1. *CHNH → *HCN + *H over Mo(110): rev-vdW-DF2 (remark: not checked against measurements) energy change of the surface reaction, each species adsorbed on its own -0.67 eV
2. *CCHCHCHCH(C)O → *CCHCCHCH(C)O + *H over Ru(101̄5): rev-vdW-DF2 (remark: not checked against measurements) energy change of the surface reaction, each species adsorbed on its own 0.42 eV
3. a-HfO₂ with an OH site density of 6.7 sites/nm², reaction OH* + SiMe3(NHSiMe3) → hmds* + H2O (SiMe3(NHSiMe3) = hexamethyldisilazane), 1.19 nm² supercell: r2SCAN+rVV10 (remark: not checked against measurements; one patch of a glass that a learned potential made) ΔEr for forming the adsorbed products from the non-interacting reactants -0.30 eV, net reaction energy with reactants and products at infinite separation 0.77 eV, reaction energy between isolated reactants and isolated products, surface annealed 0.46 eV, product desorption energy 1.07 eV
4. Rh(111) with 4.0 Br per nm² on its terrace, etch step *RhBr2 + *Br → RhBr3(g) (the Rh is an adatom, and takes Br from the terrace), 0.99 nm² cell: RPBE//r2SCAN+rVV10 (remark: not checked against measurements; its electronic state is in doubt; r2SCAN+rVV10's magnetism here may be an artefact) reaction energy to the most stable adsorbed product state found -0.18 eV
5. a-SiO₂ with an OH site density of 4.1 sites/nm², reaction Mo(C6H6)2 → Mo(C6H6)* + C6H6, 1.45 nm² supercell: HSE06-D3(BJ)//r2SCAN+rVV10 (remark: not checked against measurements; a structure isn't fully relaxed; one patch of a glass that a learned potential made; the slab has a lower form) net reaction energy with reactants and products at infinite separation 2.09 eV
6. SiN_ads → N_ads + Si_ads on tetragonal-phase MoSi₂(112), Si-terminated: r2SCAN+rVV10//rev-vdW-DF2 (remark: not checked against measurements; the surface itself rearranges) energy change of the surface reaction, each species adsorbed on its own -0.02 eV
7. bare Cu(111), reaction MoOCl4 → MoOCl3* + Cl*, 0.88 nm² cell: rev-vdW-DF2//r2SCAN+rVV10 (remark: not checked against measurements) ΔEr for forming the adsorbed products from the non-interacting reactants -2.22 eV
8. reaction Zn(Me-amd)(C2H5)* → Zn(C2H5)* + Me-amd* on Ir(111), Me-amd: N,N'-dimethylacetamidinate: r2SCAN+rVV10//rev-vdW-DF2 (remark: this method puts whole depositions too far uphill) energy change of the surface reaction, each species adsorbed on its own -0.49 eV
9. reaction NH₂* + O* → NH* + OH* on the N/Ti-terminated TiN(100) surface: rev-vdW-DF2 (remark: not checked against measurements) energy change of the surface reaction, each species adsorbed on its own 0.64 eV
10. H-terminated Si(100)-(2×1) (one H per dimer atom), etch step (*Si)2(*SiH)SiF + HF(g) + H2O(g) → (*Si)2SiF2 + *SiH2 + H2O(g) (HF breaking the Si-Si dimer bond, with H2O as the proton's relay; doped with As; As in place of a subsurface Si, two bonds from the site), 1.18 nm² surface cell: rev-vdW-DF2//r2SCAN+rVV10 (remark: not checked against measurements; a state is metallic, and so sensitive to the k-mesh; for very heavy doping, and the dopant's effect is uncertain by about 0.1 eV) reaction energy ΔEr (free reactants → free products) -1.29 eV, final-state energy relative to the separated reactants (products still adsorbed) -1.49 eV, desorption energy of the gas-phase product 0.20 eV
11. surface reaction CH₃NC(CH₃)(O)NCH₃* + O* ⟶ CH₃NC(CH₃)(O)NCH₂* + OH* on the Co(0001) slab: RPBE//rev-vdW-DF2 (remark: not checked against measurements) energy change of the surface reaction, each species adsorbed on its own 0.27 eV
12. the reaction CuH* → Cu* + H* on Al-terminated θ-CuAl2(001): optB88-vdW//rev-vdW-DF2 (remark: this method puts whole depositions too far uphill; the surface itself rearranges) energy change of the surface reaction, each species adsorbed on its own 0.17 eV